1. HgSc2Zr (P4/mmm): r²SCAN theoretical energy gap 0.0 eV
2. hexagonal Sb2Te (P-3m1): HSE06+D3(BJ) theoretical energy gap 0.0 eV
3. Sn₈Si₇C (R3m): BEEF-vdW theoretical energy gap 0.0 eV
4. Al3N2As (I-4m2), +1.5% biaxial strain in the (001) plane: HSEsol theoretical energy gap 0.5 eV